Computed values

Mn2AlTe4 [Pnma] by r²SCAN → rigidity modulus 16 GPa, Young's modulus of elasticity 42 GPa
tetragonal BeMgF4 [I41/amd] by r²SCAN → rigidity modulus 48 GPa, Young's modulus of elasticity 127 GPa
rhombohedral AlTc7Nb6 [R-3] by r²SCAN → rigidity modulus 114 GPa, Young's modulus of elasticity 296 GPa
rhombohedral Ag3LaSe3 [R-3] by r²SCAN+rVV10 → rigidity modulus 20 GPa, Young's modulus of elasticity 52 GPa
triclinic SnSbF7 [P-1] by r²SCAN → rigidity modulus 11 GPa, Young's modulus of elasticity 28 GPa
Li12SiH16 [I-43m] by r²SCAN → rigidity modulus 21 GPa, Young's modulus of elasticity 49 GPa
cubic Pd3CaS4 [Pm-3n] by r²SCAN → rigidity modulus 34 GPa, Young's modulus of elasticity 93 GPa
hexagonal CoGe [P-62m] by r²SCAN → rigidity modulus 101 GPa, Young's modulus of elasticity 253 GPa